Computed values

Task: estimate the r2SCAN+rVV10 result for MoVSSe3 in P3m1.
Answer: E_form -0.71 eV atom⁻¹

Task: estimate the vdW-DF2 result for tetragonal Fe₉PdPt₂ in P4/mmm, no. 123 (remark: doubtful: it includes the strain energy of another functional's geometry).
Answer: E_form 0.10 eV atom⁻¹

Q: What does GGA-PBEsol give for Ir2HgGa in P4/mmm (remark: doubtful)?
A: The density of states within about 0.4 eV of the Fermi energy is 0.641 states/eV per atom.

Task: estimate the LDA result for trigonal AgAuCoSn₂ in P3m1, no. 156 (ferromagnetic configuration).
Answer: density of states within about 0.4 eV of the Fermi energy 0.465 states/eV per atom and largest local magnetic moment (spin contribution) 0.000 μ_B

Q: What does GGA-PBEsol give for monoclinic Pt₂Se₅TeZr in Cm, no. 8?
A: The average distance from the Zr site to its 6 nearest neighbors is 2.733 Å.

Q: What does r²SCAN give for trigonal Ca₂HgO₃ in P-3m1, no. 164 (remark: without LO-TO splitting)?
A: The highest-frequency Γ mode without LO–TO splitting is 475 cm⁻¹.

Task: estimate the HSE06 result for tetragonal Ge₇Si₃ in I-4m2, no. 119.
Answer: theoretical energy band gap 0.93 eV

Q: What does MACE-MPA-0+D3(BJ) (machine-learned potential) give for rhombohedral AuCa₂ClO₂ in R-3m, no. 166?
A: The volume per atom is 18.9 Å³/atom.

Q: What does GGA-PBEsol give for D019 Fe₃Ga (magnetic configuration: parallel)?
A: The density of states within about 0.2 eV of the Fermi energy is 0.751 states/eV per atom, the spin polarisation of the electronic states near the Fermi level is 10.89 % and the largest local magnetic moment (spin contribution) is 2.150 μ_B.
Experiment gives Fe3Ga (Fm-3m) an ordered moment of 1.5 μB (for Fe, 298 K, site A).

Q: What does GGA-PBEsol give for tetragonal AlGaIn₂S₄ in I-4, no. 82?
A: The E_form is -0.61 eV atom⁻¹.

Task: estimate the TASK result for orthorhombic AsAu₂Cs₄P in Amm2, no. 38 (uniaxial strain ε = -0.8% along [100]).
Answer: hole effective mass mh* harmonically averaged over directions 1.146 m_e

Q: What does TASK give for trigonal AsB₆NP₄ in P3m1, no. 156 (P = 2.5 GPa)?
A: The theoretical energy band gap is 0.57 eV.